Calculated properties

KMoSe32Sn30 (P1)
functional: HSE
calculated band gap: 0.99 eV

Al7CrTa16O48 (Cmmm)
functional: HSE
calculated band gap: 1.05 eV

ordered In0.5Al1.5Te3 (P32)
functional: G0W0 with spin-orbit coupling
calculated band gap: 1.96 eV

Bi3Ge2NiO18Sb3 (P321), start: r²SCAN
functional: GW (G0W0 from r2SCAN)
calculated band gap: 2.37 eV

O6PbSn2 (P42/mnm)
functional: HSE
calculated band gap: 1.66 eV

Dy2O3 (Pnma)
functional: DD-r2SCANH
remark: 4f levels left out
calculated band gap: 5.03 eV
experiment: Dy2O3 (Ia-3): band gap = 5.0 eV

Be4NaP3 (Cmcm)
functional: HSE
calculated band gap: 1.27 eV

HgIn2TiS6 (I41/amd)
functional: HSE
calculated band gap: 1.12 eV

Mn12NP23 (P1)
functional: r²SCAN
calculated band gap: 0.14 eV

BaGeIrSn2 (I4mm)
functional: r²SCAN
calculated band gap: 0.00 eV

TlMg3In5Te12 (I-4)
functional: HSE
calculated band gap: 1.58 eV

Li2CaS2 (P-3m1)
functional: r2SCAN+rVV10
calculated band gap: 3.73 eV